Simulation summary

| compound | symmetry | case | theory | result |
|---|---|---|---|---|
| Cu2NiO4 | C2/c, No. 15 | - | r2SCAN+U | bulk modulus 148 GPa |
| Ti8O2N3(2 0 -1) surface | C2/m, No. 12 | - | r²SCAN | surface energy 1.61 J/m2 |
| Zr16AsO31 | P1 | (-221) surface | r²SCAN | surface energy 0.99 J/m2 |
| Zn2Ga2S5 | P1, No. 1 | - | r²SCAN | density 3.84 g/cm³; cohesive energy 3.49 eV/atom |
| AsPSe3 | P21/c | - | r2SCAN+D4 | bulk modulus 16 GPa |
| Bi2MgTe4 | C2/m, No. 12 | - | r2SCANh | volume 34.4 Å³/atom |
| Ti3Si2 | P4/mbm | (310) surface | r²SCAN | work function 4.06 eV |
| Pb3Sc4O12 | R3 | - | r²SCAN | magnetic moment 0.00 μB/atom |
| AlRhO3 | P63/mmc | - | r²SCAN | density 6.04 g/cm³; energy above competing phases -18 meV/atom; cohesive energy 5.63 eV/atom |
| Li3Ti3V5Co8Si8(1 0 1) surface | Pmm2, No. 25 | ISPIN = 1 | r²SCAN | surface energy 2.17 J/m2 |
| CaAu2O2 | I4_1/amd, No. 141 | - | r2SCAN+rVV10 | theoretical band gap 1.41 eV |
| B2SO6 | P2_1/c, No. 14 | - | HSE06 | theoretical band gap 8.77 eV |
| Na2LiYIn2S6(1 3 1) surface | C2/m, No. 12 | against: water | band alignment (HSE06, as a correction to r2SCAN) | margin for making hydrogen at pH 7 by HSE06 1.04 eV; margin for making oxygen at pH 7 by HSE06 0.81 eV; limiting margin for splitting neutral water by HSE06 0.81 eV |
| Cu2Ta4O11 | C2/c, No. 15 | - | r²SCAN | magnetic moment 0.00 μB/atom |
| NbCr4N | P4/nmm, No. 129 | - | r²SCAN | theoretical band gap 0.00 eV |
| BaGa12O19 | P63mc | - | HSE06 | formation energy -2.03 eV/atom |